DFT results

compound, case, functional, shortest distance from the molecule's C to the surface's W [Å], vertical distance of the precursor's Mo above the undisturbed layer's highest heavy atom [Å], Bader charge of the adsorbate [e]
pristine W(110), "Mo(CO)6 adsorbed on a full inhibitor layer of 1,2,4-triazole (bound by triazole → C2H3N3*; 2.7 per nm²), less one molecule per cell,, surface cell area 1.48 nm²", r2SCAN+rVV10, 2.04, 0.3, -2.79